Calculated properties

* titanium(III) nitride (Fm3̄m), (110) surface plane, 16.5 Å thick slab, relaxed (1×1) surface cell, cleaved between planes 1.50 Å apart, both surfaces terminated by Ti and N, N atom 1.43 Å below the topmost atom: r2SCAN (remark: r2SCAN probably overstates the clean faces' magnetism) atomic displacement along the outward surface normal from the bulk-truncated position 0.02 Å, in-plane shift Δr_∥ from the bulk lattice site 0.00 Å, Bader charge -1.84 e, minimum N-Ti distance 1.98 Å
* platinum dialuminide (Fm3̄m), (111) surface plane, fluorite-type structure, 17.0 Å slab, relaxed in the 1×1 cell, cut between atomic planes 1.70 Å apart, with Al outermost on both sides, for the Al atom 1.43 Å below the outermost atom: r2SCAN atomic displacement along the outward surface normal from the bulk-truncated position 0.01 Å, in-plane shift Δr_∥ from the bulk lattice site 0.00 Å, Bader charge 1.96 e, minimum Al-Pt distance 2.54 Å
* molybdenum (Im3̄m), step edge parallel to [11̄1] between (110) terraces, unreconstructed monatomic step, vicinal (5 4 1̄) surface, terrace width 11.5 Å, averaged over Mo atoms with coordination number 10 (cutoff 3.25 Å): PBEsol displacement Δz from the ideal bulk site along the outward normal of the vicinal surface -0.09 Å, average relative bond-length change Δd/d_bulk -1.4 %, centre of the occupied d band (ε_d − E_F) -2.35 eV
* nickel disilicide, close-packed ledge of type A, with a fourfold microfacet, on (111)-oriented surfaces, fluorite structure, unreconstructed, Si-Ni-Si trilayer-terminated terraces, stoichiometric single-layer step, vicinal (335) surface, terrace width 12.1 Å, most stable edge termination in PBEsol at mid-range chemical potentials, lowest-coordinated atom 5-fold Si, for the 5-fold coordinated Si atom (cutoff 2.80 Å): PBEsol displacement Δz from the ideal bulk site along the outward normal of the vicinal surface -0.10 Å, average relative bond-length change Δd/d_bulk -2.8 %
* scandium trialuminide (Pm3̄m), (111) surface plane, L12 structure, 16.5 Å slab, relaxed in the 1×1 cell, cut between atomic planes 2.36 Å apart, with Al and Sc outermost on both sides, for the outermost Al atom: r2SCAN atomic displacement along the outward surface normal from the bulk-truncated position 0.12 Å, in-plane shift Δr_∥ from the bulk lattice site 0.03 Å, Bader charge -0.35 e, closest Al–Al separation 2.838 Å
* Ru (P63/mmc), open step along [1-100] on the (0001) surface, unreconstructed, one layer high, from the vicinal (11-26) surface with terraces 4.0 Å wide, mean of two alternating steps, mean over the Ru atoms with 6 neighbours within 3.15 Å: PBEsol displacement Δz from the ideal bulk site along the outward normal of the vicinal surface -0.18 Å, average relative bond-length change Δd/d_bulk -3.4 %, centre of the occupied d band (ε_d − E_F) -2.51 eV
* copper (Fm3̄m), step edge parallel to [11̄2] between (110) terraces, 10-fold coordinated Cu atom (neighbors within 3.03 Å) on the stepped (5 3 1̄) surface with 4.1 Å wide terraces and unreconstructed single-layer steps: PBEsol displacement Δz from the ideal bulk site along the outward normal of the vicinal surface 0.02 Å, average relative bond-length change Δd/d_bulk -0.5 %, centre of the occupied d band (ε_d − E_F) -2.70 eV
* TaN (P-6m2), (10-10) surface, WC-type structure, 17.8 Å slab, relaxed in the 1×1 cell, cut between atomic planes 1.70 Å apart, with N outermost on one side and Ta on the other, on the side cut with Ta outermost, for the Ta atom 0.46 Å below the outermost atom: r2SCAN atomic displacement along the outward surface normal from the bulk-truncated position -0.18 Å, in-plane shift Δr_∥ from the bulk lattice site 1.44 Å, Bader charge 1.59 e, minimum Ta-N distance 2.109 Å
* cobalt disilicide, close-packed B-type step (triangular microfacet) on the (111) surface, fluorite structure, unreconstructed, terraces terminated by a complete Si-Co-Si trilayer, single-layer step, from vicinal (331) with terrace width 7.6 Å, third most stable edge termination in PBEsol at mid-range chemical potentials, lowest-coordinated atom 4-fold Co, Si deficit of 1 per period relative to bulk plus terraces, for the 6-fold coordinated Si atom (2.76 Å cutoff): PBEsol displacement Δz from the ideal bulk site along the outward normal of the vicinal surface -0.11 Å, average relative bond-length change Δd/d_bulk -0.7 %
* nickel monoaluminide (Pm3̄m), step edge parallel to [11̄0] between (110) terraces, unreconstructed single-layer step, vicinal (5 5 1̄) surface, terrace width 14.3 Å, second most stable edge termination in PBEsol at mid-range chemical potentials, lowest-coordinated atom Ni (CN 7), deficit of 0.5 Al atoms per period relative to bulk and terraces, for the Al atom with CN 11 (cutoff 2.98 Å): PBEsol displacement Δz from the ideal bulk site along the outward normal of the vicinal surface 0.17 Å, average relative bond-length change Δd/d_bulk 1.5 %
* moly disilicide, step edge parallel to [11̄0] between (110) terraces, C11b structure, unreconstructed, one layer high, from the vicinal (2 2 -1) surface with terraces 15.6 Å wide, third lowest-energy edge termination in PBEsol at midway chemical potentials, whose least coordinated atom is Mo with 5 neighbours, with 1 fewer Si atom per period than the crystal and its terraces would have, for the Mo atom with 5 neighbours within 3.13 Å: PBEsol displacement Δz from the ideal bulk site along the outward normal of the vicinal surface -0.12 Å, average relative bond-length change Δd/d_bulk -3.9 %, centre of the occupied d band (ε_d − E_F) -1.92 eV
* ruthenium monoaluminide (Pm3̄m), ledge along [011] on the (100) surface terminated by the Al layer, unreconstructed, one layer high, from the vicinal (6 -1 1) surface with terraces 12.6 Å wide, lowest-energy edge termination in PBEsol at midway chemical potentials, whose least coordinated atom is Al with 6 neighbours, stoichiometric, mean over the Al atoms with 9 neighbours within 3.09 Å: PBEsol displacement Δz from the ideal bulk site along the outward normal of the vicinal surface -0.17 Å, average relative bond-length change Δd/d_bulk -2.2 %
* Ta (Im-3m), step along [1-11] on the (110) surface, unreconstructed, one layer high, from the vicinal (5 4 -1) surface with terraces 12.1 Å wide, for the Ta atom with 8 neighbours within 3.41 Å: PBEsol displacement Δz from the ideal bulk site along the outward normal of the vicinal surface -0.21 Å, average relative bond-length change Δd/d_bulk -3.1 %, centre of the occupied d band (ε_d − E_F) -1.53 eV
* aluminium (Fm3̄m), close-packed B-type step (triangular microfacet) on the (111) surface, 11-fold coordinated Al atom (neighbors within 3.41 Å) on the stepped (553) surface with 10.7 Å wide terraces and unreconstructed single-layer steps: PBEsol displacement Δz from the ideal bulk site along the outward normal of the vicinal surface 0.11 Å, average relative bond-length change Δd/d_bulk 0.5 %
* Ir (Fm-3m), open step along [11-2] on the (111) surface, unreconstructed, one layer high, from the vicinal (354) surface with terraces 10.8 Å wide, for the Ir atom with 11 neighbours within 3.25 Å: PBEsol displacement Δz from the ideal bulk site along the outward normal of the vicinal surface 0.05 Å, average relative bond-length change Δd/d_bulk -0.1 %, centre of the occupied d band (ε_d − E_F) -3.61 eV
* aluminum(III) oxide (R3̄c), (101̄0) surface plane, α-Al2O3 structure type, 12.4 Å slab optimized in a (1×1) cell, interlayer distance 1.15 Å at the cut, top and bottom terminated by O, for O lying 0.02 Å under the highest surface atom: r2SCAN (remark: may depend on the slab's thickness) atomic displacement along the outward surface normal from the bulk-truncated position 0.13 Å, in-plane shift Δr_∥ from the bulk lattice site 0.24 Å, Bader charge -1.62 e, minimum O-Al distance 1.693 Å
* titanium(IV) oxide (P4₂/mnm), (110) surface plane, rutile-type, Ti atom 1.42 Å beneath the top atom of a 16.3 Å slab with two oxygen-terminated surfaces, cut across a 0.71 Å interlayer gap, geometry optimized in the 1×1 cell: r2SCAN (remark: may depend on the slab's thickness) atomic displacement along the outward surface normal from the bulk-truncated position -0.17 Å, in-plane shift Δr_∥ from the bulk lattice site 0.01 Å, Bader charge 2.32 e, minimum Ti-O distance 1.806 Å
* magnesium monoxide (Fm3̄m), (110) surface plane, 16.3 Å slab model cleaved across an interlayer gap of 1.48 Å, relaxed with (1×1) periodicity, each face ending in Mg and O, Mg atom 1.36 Å deeper than the atom nearest the vacuum: r2SCAN atomic displacement along the outward surface normal from the bulk-truncated position 0.08 Å, in-plane shift Δr_∥ from the bulk lattice site 0.00 Å, Bader charge 1.66 e, minimum Mg-O distance 2.015 Å
* Ti (P63/mmc), close-packed steps (A and B in turn) on the (0001) surface, unreconstructed, one layer high, from the vicinal (01-19) surface with terraces 11.3 Å wide, mean of two alternating steps, mean over the Ti atoms with 9 neighbours within 3.41 Å: PBEsol displacement Δz from the ideal bulk site along the outward normal of the vicinal surface -0.05 Å, average relative bond-length change Δd/d_bulk -0.5 %, centre of the occupied d band (ε_d − E_F) -1.09 eV
* ruthenium monosilicide (Pm3̄m), (111) surface plane, relaxed 1×1 slab with Ru and Si terminations, thickness 16.8 Å, interlayer spacing at the cut 0.84 Å, Ru-terminated face, Ru at a depth of 1.61 Å from the outermost atom: r2SCAN atomic displacement along the outward surface normal from the bulk-truncated position -0.12 Å, in-plane shift Δr_∥ from the bulk lattice site 0.00 Å, Bader charge -0.76 e, minimum Ru-Si distance 2.379 Å
* silicon(IV) oxide (P3₁21), (0001) surface plane, α-quartz structure, 16.2 Å slab, relaxed in the 1×1 cell, cut between atomic planes 0.54 Å apart, with O outermost on both sides, for the Si atom 0.64 Å below the outermost atom: r2SCAN (remark: may depend on the slab's thickness; the slab may have begun to change phase, so it may depend on the thickness) atomic displacement along the outward surface normal from the bulk-truncated position -0.99 Å, in-plane shift Δr_∥ from the bulk lattice site 2.54 Å, Bader charge 3.25 e, minimum Si-O distance 1.604 Å
* titanium monoaluminide (P4/mmm), (001) surface plane, L10 structure, 16.2 Å slab, relaxed in the 1×1 cell, cut between atomic planes 2.03 Å apart, with Ti outermost on one side and Al on the other, on the side cut with Al outermost, for the Ti atom 1.88 Å below the outermost atom: r2SCAN (remark: r2SCAN probably overstates the clean faces' magnetism) atomic displacement along the outward surface normal from the bulk-truncated position 0.04 Å, in-plane shift Δr_∥ from the bulk lattice site 0.00 Å, Bader charge 0.72 e, minimum Ti-Al distance 2.737 Å, atomic moment μ_at 0.00 μB
* tungsten silicide, step edge parallel to [11̄0] between (110) terraces, C11b structure, unreconstructed, one layer high, from the vicinal (3 3 -2) surface with terraces 11.7 Å wide, lowest-energy edge termination in PBEsol at midway chemical potentials, whose least coordinated atom is Si with 5 neighbours, with 1 more Si atom per period than the crystal and its terraces would have, for the W atom with 9 neighbours within 3.13 Å: PBEsol displacement Δz from the ideal bulk site along the outward normal of the vicinal surface -0.05 Å, average relative bond-length change Δd/d_bulk -1.0 %, centre of the occupied d band (ε_d − E_F) -2.61 eV
* nickel monosilicide (Pnma), (001) surface plane, MnP-type structure, axes b < a < c, 16.7 Å slab, relaxed in the 1×1 cell, cut between atomic planes 0.93 Å apart, with Si outermost on both sides, for the Ni atom 0.48 Å below the outermost atom: r2SCAN atomic displacement along the outward surface normal from the bulk-truncated position -0.08 Å, in-plane shift Δr_∥ from the bulk lattice site 0.06 Å, Bader charge -0.61 e, minimum Ni-Si distance 2.266 Å
* InAs (F-43m), (110) surface, 19.4 Å slab, relaxed in the 1×1 cell, cut between atomic planes 2.16 Å apart, with In and As outermost on both sides, for the In atom 2.31 Å below the outermost atom: r2SCAN atomic displacement along the outward surface normal from the bulk-truncated position 0.10 Å, in-plane shift Δr_∥ from the bulk lattice site 0.02 Å, Bader charge 0.79 e, minimum In-As distance 2.651 Å
* gallium mononitride (P6₃mc), (101̄0) surface plane, wurtzite, 19.3 Å thick slab, relaxed (1×1) surface cell, cleaved across the 1.84 Å interlayer spacing, mixed Ga/N termination on both faces, Ga atom 0.25 Å below the topmost atom: r2SCAN atomic displacement along the outward surface normal from the bulk-truncated position -0.28 Å, in-plane shift Δr_∥ from the bulk lattice site 0.17 Å, Bader charge 1.51 e, minimum Ga-N distance 1.812 Å
* wolfram (Im3̄m), step edge parallel to [001] between (110) terraces, 11-fold coordinated W atom (neighbors within 3.28 Å) on the stepped (310) surface with 4.5 Å wide terraces and unreconstructed single-layer steps: PBEsol displacement Δz from the ideal bulk site along the outward normal of the vicinal surface 0.00 Å, average relative bond-length change Δd/d_bulk -0.8 %, centre of the occupied d band (ε_d − E_F) -2.61 eV
* Rh (Fm-3m), kink in the B step (close-packed, with a triangular microfacet) on the (111) surface, unreconstructed, from the vicinal (13 15 7) surface with kinks 9.3 Å apart and terraces 7.7 Å wide, mean over the Rh atoms with 9 neighbours within 3.20 Å: PBEsol displacement Δz from the ideal bulk site along the outward normal of the vicinal surface -0.05 Å, average relative bond-length change Δd/d_bulk -1.0 %, centre of the occupied d band (ε_d − E_F) -2.63 eV
* rhodium aluminide (Pm3̄m), (100) surface plane, relaxed 1×1 slab, t = 17.9 Å, layer spacing d = 1.49 Å at the cut, as-cleaved Al/Rh surfaces, uppermost Rh on the Rh surface: r2SCAN (remark: r2SCAN probably overstates the clean faces' magnetism) atomic displacement along the outward surface normal from the bulk-truncated position -0.15 Å, in-plane shift Δr_∥ from the bulk lattice site 0.00 Å, Bader charge -1.32 e, minimum Rh-Al distance 2.455 Å, atomic moment μ_at 0.01 μB
* gallium sesquioxide (C2/m), (2̄01) surface plane, β-gallia-type structure, axes b < c < a, β = 104°, 18.8 Å slab, relaxed in the 1×1 cell, a corrugated cut whose sides interlock by 0.03 Å, with Ga outermost on both sides, for the O atom 0.42 Å below the outermost atom: r2SCAN atomic displacement along the outward surface normal from the bulk-truncated position 0.07 Å, in-plane shift Δr_∥ from the bulk lattice site 1.00 Å, Bader charge -1.28 e, minimum O-Ga distance 1.838 Å
* lithium metaniobate (R3c), (112̄0) surface plane, LiNbO3-type structure, 15.4 Å slab, relaxed in the 1×1 cell, a corrugated cut whose sides interlock by 0.73 Å, with O outermost on both sides, for the Nb atom 1.33 Å below the outermost atom: r2SCAN (remark: a lower structure may be missing) atomic displacement along the outward surface normal from the bulk-truncated position 0.30 Å, in-plane shift Δr_∥ from the bulk lattice site 0.31 Å, Bader charge 2.67 e, minimum Nb-O distance 1.717 Å
* zirconium(IV) carbide (Fm3̄m), (110) surface plane, 16.7 Å slab model cleaved across an interlayer gap of 1.67 Å, relaxed with (1×1) periodicity, each face ending in Zr and C, Zr atom 1.54 Å deeper than the atom nearest the vacuum: r2SCAN atomic displacement along the outward surface normal from the bulk-truncated position 0.04 Å, in-plane shift Δr_∥ from the bulk lattice site 0.00 Å, Bader charge 1.97 e, minimum Zr-C distance 2.266 Å